First-principles data

Calculations on orthorhombic Fe3Ni2(001) surface in Pmna (thickness t = 11.3 Å) with r²SCAN+rVV10 yield a workfunction of 4.6 eV. Calculations on MgZn5S3Se3 in Cm with PBEsol yield a theoretical maximum gap around the Fermi energy of 1.721 eV and a theoretical HOMO-LUMO energy gap ΔE_HL of 1.721 eV. With PBEsol+SOC, we obtain for a B_Ge center (site 2 of 2) in monoclinic ordered Sn0.25Ge0.75O2 in C2 (1-in-6 replacement) a total spin moment per cell of 1 μB, a largest on-site spin moment of 0.338 μB and a highest atom-resolved orbital moment m_L in absolute value of 0.001 μB. Calculations on P substituting for O (3-fold site) in Hf3TiO8 in P-43m (1 in 16) with PBEsol yield a total spin moment per cell of 1 μB and a largest on-site spin moment of 0.328 μB.